Simulation summary

CCSD(T) embedded in RPA+ predicts that a neutral vacancy on the O sublattice (on the site with bonds of Ga 1.87, Ga 2.01, Ga 2.08, Ga 2.08 Å) in Ga2O3 (β-phase, neutral charge state) (remark: this method missed its lab check) has a defect formation energy (DFE) w.r.t. one half of a free O2 molecule of 5.56 eV. hybrid DFT (HSE06) predicts that a Frenkel pair of Cl in SrCl2 (fluorite-type) has a defect formation energy (components far apart, each fully charged) of 2.02 eV. hybrid DFT (HSE06) predicts that a neutral I vacancy in NaI (rock-salt, charge 0, unpaired electrons: 1) (remark: this method missed its lab check) has a defect formation energy (DFE) w.r.t. one half of a free I2 molecule of 3.74 eV. RPA+ on HSE06's orbitals predicts that a neutral vacancy on the O sublattice (on the site with bonds of Zr 2.05, Zr 2.07, Zr 2.16 Å) in ZrO2 (monoclinic, neutral charge state) (remark: this method missed its lab check) has a defect formation energy (DFE) w.r.t. one half of a free O2 molecule of 6.63 eV. CCSD(T) embedded in RPA+ gives a neutral vacancy on the O sublattice (on the site with bonds of Al 1.75, Al 1.87, Al 1.87 Å) in Al2O3 (θ-phase, neutral charge state) (remark: this method missed its lab check) a defect formation energy (DFE) w.r.t. one half of a free O2 molecule of 7.36 eV. hybrid DFT (HSE06) predicts that a neutral vacancy on the Cl sublattice in CsCl (CsCl-type, neutral charge state, unpaired electrons: 1) (remark: this method missed its lab check) has a defect formation energy (DFE) w.r.t. one half of a free Cl2 molecule of 4.60 eV. RPA+ on r2SCAN's orbitals gives a neutral O vacancy in BeO (wurtzite, charge 0) (remark: this method missed its lab check) a defect formation energy (DFE) w.r.t. one half of a free O2 molecule of 7.97 eV.